Calculated properties

crystal; symmetry; theory; result
Ni4PdPt3; I4/mmm; PBEsol; heat of formation -0.06 eV/atom
ScAgSSe; R3m; PET-MAD-S 1.6 (machine-learned potential); "elastic modulus C44 10.62 GPa; Poisson's ratio (Voigt–Reuss–Hill average) 0.355; longitudinal sound velocity vl (polycrystalline) 4.360 km/s; aggregate shear-wave velocity VS 2.068 km/s; Debye temperature from elastic constants 245.7 K"